Calculated properties

According to r2SCAN, interstitial hydrogen (Hᵢ) in Hf₂Zr₃TaC₃N₃ (P2/m) has a change in total cell magnetisation on addition of one hydrogen atom of 0.00 Bohr magnetons.
At the r2SCAN level, interstitial H in CoPt3As8 (R-3) shows a change in total cell magnetisation on addition of one hydrogen atom of 0.00 Bohr magnetons.
At the r2SCAN level, interstitial hydrogen (Hᵢ) in V₃CrC₄ (Pm3̄m) shows a change in total cell magnetisation on addition of one hydrogen atom of -0.15 Bohr magnetons.
At the r2SCAN level, interstitial hydrogen (Hᵢ) in NiIr₃Si₄ (Pm) shows a change in total cell magnetisation on addition of one hydrogen atom of 0.00 Bohr magnetons.